DFT results

## OH-terminated amorphous Al2O3 (7.2 OH nm⁻²), reaction O-[C4H12NSi]* + MoOCl4 → O-MoCl4(O[C4H12NSi])* at a full inhibitor layer of bis(dimethylamino)dimethylsilane (bound by SiMe2(NMe2)2 + H* → SiC4H12N* + C2H7N; 1.8 per nm²), 1.11 nm² cell, gas at 10 Pa
transition-state theory on optB88-vdW//r²SCAN+rVV10 results
remark: not checked against measurements; from a constrained structure, not a true saddle; one patch of a glass that a learned potential made; the product can fall back, so it assumes a further step that takes 1 s; the slab has a lower form; with estimated vibrations
log10 of net reaction events per site per second at 250 °C, disregarding competing reactions: -6.3
log10 of net reaction events per site per second at 400 °C, disregarding competing reactions: -6.6
log10 of net reaction events per site per second at 550 °C, disregarding competing reactions: -7.8

## clean (111) facet of Pt, reaction [C2H4O]H* + MoO2Cl2 → [C2H4O]MoO2Cl* + HCl at a full inhibitor layer of ethanol (bound by EtOH → C2H5O* + ½ H2; 4.2 per nm²), 1.67 nm² cell, gas at 10 Pa
transition-state theory on optB88-vdW//r²SCAN+rVV10 results
remark: not checked against measurements; an unconfirmed saddle; the reference layer relaxed to a lower form; the separated products may be too high; with estimated vibrations
log10 of net reaction events per site per second at 250 °C, disregarding competing reactions: 0.6
log10 of net reaction events per site per second at 400 °C, disregarding competing reactions: 0.5
log10 of net reaction events per site per second at 550 °C, disregarding competing reactions: 0.5

## hydroxylated (-111) surface of monoclinic HfO2 with terminal and bridging OH coverages of 2.3 and 2.3 nm⁻², respectively, reaction Hf(NMe2)4 → Hf(NMe2)3* + NMe2* (with further changes of bonds; Hf(NMe2)4 = tetrakis(dimethylamido)hafnium), 1.31 nm² cell, gas at 10 Pa
transition-state theory on HSE06-D3(BJ)//r²SCAN+rVV10 results
remark: r2SCAN+rVV10 missed its lab check on sticking probabilities; other bonds change too; with estimated vibrations
log10 of net reaction events per site per second at 150 °C, disregarding competing reactions: 3.3
log10 of net reaction events per site per second at 250 °C, disregarding competing reactions: 4.1
log10 of net reaction events per site per second at 350 °C, disregarding competing reactions: 4.0
log10 of net reaction events per site per second at 450 °C, disregarding competing reactions: 4.0

## bare W(110), reaction SiH3(NiPr2) → SiH2(NiPr2)* + H* (SiH3(NiPr2) = (diisopropylamino)silane), 1.13 nm² cell, gas at 10 Pa
transition-state theory on r²SCAN+rVV10 results
remark: this method missed its lab check on sticking probabilities; an upper limit; no saddle was found; other bonds change too
log10 of net reaction events per site per second at 150 °C, disregarding competing reactions: 4.3
log10 of net reaction events per site per second at 250 °C, disregarding competing reactions: 4.3
log10 of net reaction events per site per second at 350 °C, disregarding competing reactions: 4.3
log10 of net reaction events per site per second at 450 °C, disregarding competing reactions: 4.2

## a-Si3N4 with 4.3 NH2/nm² and 4.3 NH/nm², reaction N-[C6H12BO2]* + MoO2Cl2 → N-MoOCl2(O[C6H12BO2])* at a full inhibitor layer of pinacolborane (bound by HBpin + H* → BC6H12O2* + H2; 1.7 per nm²), less one molecule per cell,, 1.16 nm² cell, gas at 10 Pa
transition-state theory on rev-vdW-DF2//r²SCAN+rVV10 results
remark: not checked against measurements; its edge-sharing tetrahedra may be unusually reactive; one patch of a glass that a learned potential made; the product can fall back, so it assumes a further step that takes 1 s; the slab has a lower form; with estimated vibrations
log10 of net reaction events per site per second at 250 °C, disregarding competing reactions: -8.9
log10 of net reaction events per site per second at 400 °C, disregarding competing reactions: -7.0
log10 of net reaction events per site per second at 550 °C, disregarding competing reactions: -7.5

## bare TiN(100), reaction [C5H9O2]* + Ru(EtCp)2 → EtCp* + [C5H9O2]Ru(EtCp)* (Ru(EtCp)2 = bis(ethylcyclopentadienyl)ruthenium) at a full inhibitor layer of pivalic acid (bound by tBuCOOH → C5H9O2* + ½ H2; 3.9 per nm²), less one molecule per cell,, 1.78 nm² cell, gas at 10 Pa
transition-state theory on r²SCAN+rVV10 results
remark: not checked against measurements; a lower path may exist; a structure isn't fully relaxed; from a constrained structure, not a true saddle; its electronic state is in doubt; the final products' energy is unknown; with estimated vibrations
log10 of net reaction events per site per second at 150 °C, disregarding competing reactions: -80.1
log10 of net reaction events per site per second at 250 °C, disregarding competing reactions: -65.0
log10 of net reaction events per site per second at 350 °C, disregarding competing reactions: -54.7

## hydroxylated monoclinic ZrO2 (-111) surface with a bridging OH density of 4.5 nm⁻², reaction [C5H7O2]* + Hf(NMe2)4 → NMe2* + [C5H7O2]Hf(NMe2)3* (Hf(NMe2)4 = tetrakis(dimethylamido)hafnium) at a full inhibitor layer of acetylacetone (enol) (bound by Hacac + OH* → C5H7O2* + H2O; 3.0 per nm²), 1.33 nm² cell, gas at 10 Pa
transition-state theory on rev-vdW-DF2//r²SCAN+rVV10 results
remark: not checked against measurements; from a constrained structure, not a true saddle; the final products' energy is unknown; with estimated vibrations
log10 of net reaction events per site per second at 150 °C, disregarding competing reactions: -53.7
log10 of net reaction events per site per second at 250 °C, disregarding competing reactions: -45.0
log10 of net reaction events per site per second at 350 °C, disregarding competing reactions: -39.1

## OH-terminated amorphous SiO2 (4.1 OH nm⁻²), reaction [C2H3O2]* + Mo(PhEt)2 → [C2H3O2]Mo(PhEt)* + PhEt (Mo(PhEt)2 = bis(ethylbenzene)molybdenum) at a full inhibitor layer of acetic acid (bound by AcOH + OH* → C2H3O2* + H2O; 3.4 per nm²), 1.45 nm² cell, gas at 10 Pa
transition-state theory on rev-vdW-DF2//r²SCAN+rVV10 results
remark: not checked against measurements; from a constrained structure, not a true saddle; one patch of a glass that a learned potential made; the separated products may be too high; the slab has a lower form; with estimated vibrations
log10 of net reaction events per site per second at 150 °C, disregarding competing reactions: -20.6
log10 of net reaction events per site per second at 250 °C, disregarding competing reactions: -17.0
log10 of net reaction events per site per second at 350 °C, disregarding competing reactions: -14.6

## clean (110) facet of Mo, reaction MoCp2H2 → C10H11Mo* + H* (by C-H scission; MoCp2H2 = bis(cyclopentadienyl)dihydridomolybdenum) at a full inhibitor layer of acetic acid (bound by AcOH → C2H3O* + O* + ½ H2; 3.9 per nm²), less one molecule per cell,, 1.54 nm² cell, gas at 10 Pa
transition-state theory on optB88-vdW//r²SCAN+rVV10 results
remark: not checked against measurements; a spectator ligand has slipped on or left its metal; no path to this product was searched; the inhibitors move aside, over an unknown barrier; with estimated vibrations
log10 of net reaction events per site per second at 150 °C, disregarding competing reactions: -7.0
log10 of net reaction events per site per second at 250 °C, disregarding competing reactions: -3.9
log10 of net reaction events per site per second at 350 °C, disregarding competing reactions: -3.4

## amorphous Si2N2O surface terminated with 1.7 NH2, 3.4 OH and 3.4 NH groups per nm², reaction C3H9OSi* + H* → C3H10OSi at a full inhibitor layer of (dimethylamino)trimethylsilane (bound by SiMe3(NMe2) + H* → SiC3H9* + C2H7N; 2.5 per nm²), 1.18 nm² cell
transition-state theory on r²SCAN+rVV10 results
remark: this method missed its lab check on layers' densities and losses; an upper limit; from a constrained structure, not a true saddle; its edge-sharing tetrahedra may be unusually reactive; one patch of a glass that a learned potential made; the loss may only thin the layer; the slab has a lower form; with estimated vibrations
log10 of net reaction events per site per second at 150 °C, disregarding competing reactions: -31.1
log10 of net reaction events per site per second at 250 °C, disregarding competing reactions: -22.6
log10 of net reaction events per site per second at 350 °C, disregarding competing reactions: -16.8
log10 of net reaction events per site per second at 450 °C, disregarding competing reactions: -12.6

## bare Ru(0001), reaction Hf(OtBu)4 → Hf(OtBu)3* + OtBu* (Hf(OtBu)4 = tetrakis(tert-butoxo)hafnium) at a full inhibitor layer of aniline (bound by aniline → C6H6N* + ½ H2; 1.9 per nm²), less one molecule per cell,, 1.57 nm² cell, gas at 10 Pa
transition-state theory on optB88-vdW//r²SCAN+rVV10 results
remark: not checked against measurements; the product can fall back, so it assumes a further step that takes 1 s; with estimated vibrations
log10 of net reaction events per site per second at 150 °C, disregarding competing reactions: 0.3
log10 of net reaction events per site per second at 250 °C, disregarding competing reactions: -2.3
log10 of net reaction events per site per second at 350 °C, disregarding competing reactions: -4.7

## clean (111) facet of Cu, reaction Ru(EtCp)2 → Ru(EtCp)* + EtCp* (Ru(EtCp)2 = bis(ethylcyclopentadienyl)ruthenium) at a full inhibitor layer of 1-octanethiol (bound by OctSH → C8H17S* + ½ H2; 6.1 per nm²), 1.48 nm² cell, gas at 10 Pa
transition-state theory on optB88-vdW//r²SCAN+rVV10 results
remark: not checked against measurements; from a constrained structure, not a true saddle; the final products' energy is unknown; the inhibitors move aside, over an unknown barrier; with estimated vibrations
log10 of net reaction events per site per second at 150 °C, disregarding competing reactions: -147.0
log10 of net reaction events per site per second at 250 °C, disregarding competing reactions: -119.0
log10 of net reaction events per site per second at 350 °C, disregarding competing reactions: -99.9

## Si(110):H with one Si–H bond per top-layer atom, reaction Si-H* + MoO2Cl2 → Si-(MoO2Cl2·H)*, 1.25 nm² cell, gas at 10 Pa
transition-state theory on rev-vdW-DF2//r²SCAN+rVV10 results
remark: this method missed its lab check on sticking probabilities; the product can fall back, so it assumes a further step that takes 1 s; with estimated vibrations
log10 of net reaction events per site per second at 150 °C, disregarding competing reactions: -8.6
log10 of net reaction events per site per second at 250 °C, disregarding competing reactions: -9.5
log10 of net reaction events per site per second at 350 °C, disregarding competing reactions: -10.2
log10 of net reaction events per site per second at 450 °C, disregarding competing reactions: -10.6

## amorphous WO3 surface bearing 4.1 OH groups per square nanometer, a model of the native oxide on W metal, reaction O-H* + MoCp2H2 → O-MoH(C5H5)2* + H2 (MoCp2H2 = bis(cyclopentadienyl)dihydridomolybdenum), 1.46 nm² cell, gas at 10 Pa
transition-state theory on rev-vdW-DF2//r²SCAN+rVV10 results
remark: this method missed its lab check on sticking probabilities; an upper limit; from a constrained structure, not a true saddle; its electronic state is in doubt; one patch of a glass that a learned potential made; with estimated vibrations
log10 of net reaction events per site per second at 150 °C, disregarding competing reactions: -16.7
log10 of net reaction events per site per second at 250 °C, disregarding competing reactions: -13.7
log10 of net reaction events per site per second at 350 °C, disregarding competing reactions: -11.7
log10 of net reaction events per site per second at 450 °C, disregarding competing reactions: -10.2

## OH-terminated amorphous TiO2 (4.1 OH nm⁻²), reaction O-H* + Ru(tmm)(CO)3 → O-Ru(CO)3(tmm·H)* (Ru(tmm)(CO)3 = tricarbonyl(trimethylenemethane)ruthenium) at a full inhibitor layer of acetylacetone (enol) (bound by Hacac + OH* → C5H7O2* + H2O; 2.0 per nm²), less one molecule per cell,, 1.46 nm² cell, gas at 10 Pa
transition-state theory on optB88-vdW//r²SCAN+rVV10 results
remark: not checked against measurements; one patch of a glass that a learned potential made; the product can fall back, so it assumes a further step that takes 1 s; with estimated vibrations
log10 of net reaction events per site per second at 150 °C, disregarding competing reactions: -6.4
log10 of net reaction events per site per second at 250 °C, disregarding competing reactions: -7.8
log10 of net reaction events per site per second at 350 °C, disregarding competing reactions: -8.8

## Cu2O(100) with 5.6 bridging OH per nm² (a model of copper's native oxide), carrying the product of RuCp2 → C10H9Ru* + H* (by C-H scission, and then H2O leaves to the gas, taking the surface's OH with it), reaction Ru(C5H5)(C5H4)* + H2 → RuH(C5H4)* + CpH, 1.43 nm² cell, gas at 10 Pa
transition-state theory on r²SCAN+rVV10 results
remark: not checked against measurements; the precursor's own reaction is doubtful
log10 of net reaction events per site per second at 150 °C, disregarding competing reactions: -21.6
log10 of net reaction events per site per second at 250 °C, disregarding competing reactions: -16.0
log10 of net reaction events per site per second at 350 °C, disregarding competing reactions: -12.2
log10 of net reaction events per site per second at 450 °C, disregarding competing reactions: -9.5